Computed values

PW6B95-D3(BJ)//ωB97X-D3(BJ) gives the gas-phase reaction WF6 + Si(NH2)(OSiH3)3 → W(NH2)F5 + SiF(OSiH3)3 (second reactant: a molecular model of an amino group on oxide; surface modeled: silicon oxynitride) (remark: not checked against measurements; DFT didn't confirm the whole path) a singlet TS enthalpy at 298 K with respect to the isolated reactants (step 1 of 2) of 24.0 kJ/mol.
r2SCAN-D4//ωB97X-D3(BJ) predicts that the homogeneous gas-phase protolytic reaction between Ta(OH)₂Br₃ and H₂O producing Ta(OH)₃Br₂ and HBr (remark: the same calculation in ωB97M-V missed its lab check on activation energies; a lower saddle may exist) has a singlet TS enthalpy at 298 K with respect to the isolated reactants (step 2 of 2) of -25.7 kJ/mol.
r2SCAN-D4//ωB97X-D3(BJ) (ωB97X-V for some structures) gives the homogeneous gas-phase silylation step ReCl₅ + Si₂H₆ → Re(SiH₃)Cl₄ + SiH₃Cl (remark: not checked against measurements; a lower saddle may exist; part of the path wasn't followed, so the barrier may be higher; strong spin-orbit coupling is left out) a H(TS) − H(reactants) at 298 K, triplet path, reactants at infinite separation of 69.4 kJ/mol.
r2SCAN-D4//ωB97X-D3(BJ) gives the gas-phase ligand exchange Ta(CH3O)5 + SiH2Cl2 → Ta(CH3O)4Cl + SiH2ClOCH3 (remark: not checked against measurements) a singlet TS enthalpy at 298 K with respect to the isolated reactants (step 2 of 2) of -34.3 kJ/mol.
PW6B95-D3(BJ)//ωB97X-D3(BJ) gives the homogeneous gas-phase protolytic reaction between W(NH₂)₃Cl₃ and NH₃ producing W(NH₂)₄Cl₂ and HCl (remark: the same calculation in ωB97M-V missed its lab check on activation energies) a singlet TS enthalpy at 298 K with respect to the isolated reactants (step 2 of 2) of 32.0 kJ/mol.
ωB97M-V//ωB97X-D3(BJ) predicts that the gas-phase protolysis Sc(acac)3 + HI → Sc(acac)2I + Hacac (Hacac: acetylacetone (enol), acac: acetylacetonate) (remark: this method missed its lab check on activation energies) has a singlet TS enthalpy at 298 K with respect to the isolated reactants (step 1 of 2) of -20.8 kJ/mol.
PW6B95-D3(BJ)//ωB97X-D3(BJ) predicts that the gas-phase oxygen transfer Cu(acac) + N2O → CuO(acac) + N2 (acac: acetylacetonate) (remark: the same calculation in ωB97M-V missed its lab check on activation energies; a far lower saddle may exist) has a H(TS) − H(separated reactants) at 298 K for triplet step 2 of 2 of 82.8 kJ/mol.
PW6B95-D3(BJ)//ωB97X-D3(BJ) predicts that the ligand redistribution In(C₂H₅)₂F(g) + Zn(C₂H₅)₂(g) → In(C₂H₅)₃(g) + Zn(C₂H₅)F(g) (remark: not checked against measurements; the saddle lies below the separated products; part of the path wasn't followed, so the barrier may be higher) has an enthalpy of the singlet transition state relative to the separated reactants at 298 K of -57.1 kJ/mol.
ωB97M-V//ωB97X-D3(BJ) predicts that the gas-phase ligand exchange IrCl(CO)3 + Si2H6 → IrH(CO)3 + SiH3SiH2Cl (remark: not checked against measurements) has a singlet TS enthalpy at 298 K with respect to the isolated reactants (step 2 of 2) of 31.2 kJ/mol.
ωB97M-V//ωB97X-D3(BJ) gives the gas-phase ligand exchange Ir(EtCp)(CO)2 + AlCl3 → IrCl(CO)2 + Al(EtCp)Cl2 (remark: not checked against measurements) a singlet TS enthalpy at 298 K with respect to the isolated reactants (step 1 of 2) of 32.4 kJ/mol.
ωB97M-V//ωB97X-D3(BJ) predicts that the gas-phase ligand exchange MoH2(EtCp)2 + AlH3 → MoH3(EtCp) + AlH2(EtCp) (remark: not checked against measurements) has a singlet TS enthalpy at 298 K with respect to the isolated reactants (step 2 of 2) of 20.7 kJ/mol.
PBE0-D3(BJ)//ωB97X-D3(BJ) predicts that the formation of RuH(CH₂CHCHCH₂)(CH₃)(CO)₂ from Ru(CH₂CHCHCH₂)(CO)₂ and CH₄ by gas-phase oxidative addition (remark: the same calculation in ωB97M-V missed its lab check on activation energies) has a singlet TS enthalpy at 298 K with respect to the isolated reactants (step 2 of 2) of 57.9 kJ/mol.
r2SCAN-D4//ωB97X-D3(BJ) predicts that the gas-phase ligand exchange Ir(acac)3 + BH3 → IrH(acac)2 + BH2OC(CH3)(CHC(CH3)(O)) (acac: acetylacetonate) (remark: not checked against measurements) has a singlet TS enthalpy at 298 K with respect to the isolated reactants (step 1 of 2) of 14.4 kJ/mol.
PW6B95-D3(BJ)//ωB97X-D3(BJ) predicts that the homogeneous gas-phase protolytic reaction between RhF₆ and HCOOH producing Rh(HCOO)F₅ and HF (remark: the same calculation in ωB97M-V missed its lab check on activation energies) has a transition-state enthalpy at 298 K relative to the separated reactants, quartet path, step 3 of 3 of 2.1 kJ/mol.
PW6B95-D3(BJ)//ωB97X-D3(BJ) gives the ligand redistribution Rh(CH₂CHCH₂)(CO)₂(g) + SiCl(CH₃)₃(g) → RhCl(CO)₂(g) + Si(CH₂CHCH₂)(CH₃)₃(g) (remark: not checked against measurements) a singlet TS enthalpy at 298 K with respect to the isolated reactants (step 1 of 2) of 107.8 kJ/mol.
ωB97M-V//ωB97X-D3(BJ) gives the gas-phase ligand exchange NbI5 + BCl3 → NbClI4 + BCl2I (remark: not checked against measurements) a singlet TS enthalpy at 298 K with respect to the isolated reactants (step 2 of 2) of 20.9 kJ/mol.
PBE0-D3(BJ)//ωB97X-D3(BJ) predicts that the ligand redistribution RhF₆(g) + Zn(C₂H₅)₂(g) → Rh(C₂H₅)F₅(g) + Zn(C₂H₅)F(g) (remark: not checked against measurements) has a transition-state enthalpy at 298 K relative to the separated reactants, quartet path, step 2 of 2 of -356.3 kJ/mol.
CCSD(T)//ωB97X-D3(BJ) predicts that the ligand redistribution RhCl₃(g) + SiH₂Cl₂(g) → RhHCl₂(g) + SiHCl₃(g) (remark: not checked against measurements; DFT didn't confirm the whole path; a ground state's spin is unsure; part of the path wasn't followed, so the barrier may be higher; its basis overbinds saddles with such heavy atoms, so the barrier is probably too low) has a H(TS) − H(reactants) at 298 K, triplet path, reactants at infinite separation of -35.4 kJ/mol.
ωB97M-V//ωB97X-D3(BJ) predicts that the gas-phase protolysis Pt(CH3)2(cod) + PH3 → Pt(CH3)(PH2)(cod) + CH4 (cod: 1,5-cyclooctadiene) (remark: this method missed its lab check on activation energies) has a singlet TS enthalpy at 298 K with respect to the isolated reactants (step 2 of 2) of 101.1 kJ/mol.
PW6B95-D3(BJ)//ωB97X-D3(BJ) gives Rh(hfac)(CO)₂ + AlH(CH₃)₂ → RhH(CO)₂ + Al(hfac)(CH₃)₂ (gas phase) (hfac: hexafluoroacetylacetonate) (remark: not checked against measurements) a singlet TS enthalpy at 298 K with respect to the isolated reactants (step 2 of 2) of -123.5 kJ/mol.
PW6B95-D3(BJ)//ωB97X-D3(BJ) gives the ligand redistribution W(CH₃)₃F₃(g) + Al(CH₃)₃(g) → W(CH₃)₄F₂(g) + Al(CH₃)₂F(g) (remark: not checked against measurements) a singlet TS enthalpy at 298 K with respect to the isolated reactants (step 2 of 2) of -75.8 kJ/mol.
r2SCAN-D4//ωB97X-D3(BJ) predicts that the ligand redistribution RhCl₃(g) + BBr₃(g) → RhBrCl₂(g) + BBr₂Cl(g) (remark: not checked against measurements; a ground state's spin is unsure; a lower saddle may exist) has a singlet TS enthalpy at 298 K with respect to the isolated reactants (step 2 of 2) of -82.6 kJ/mol.
PW6B95-D3(BJ)//ωB97X-D3(BJ) gives the homogeneous gas reaction WO₂Cl₂ + GeH₂ → WO₂(GeH₂Cl)Cl (bond insertion) (remark: the same calculation in ωB97M-V missed its lab check on activation energies) a singlet TS enthalpy at 298 K with respect to the isolated reactants (step 2 of 2) of -125.2 kJ/mol.
ωB97M-V//ωB97X-D3(BJ) gives the gas-phase ligand transfer Ta(N(CH₃)₂)5 + SiH₂Cl₂ -> Ta(N(CH₃)₂)4Cl + SiH₂ClN(CH₃)₂ (remark: not checked against measurements) a singlet TS enthalpy at 298 K with respect to the isolated reactants (step 2 of 2) of -22.7 kJ/mol.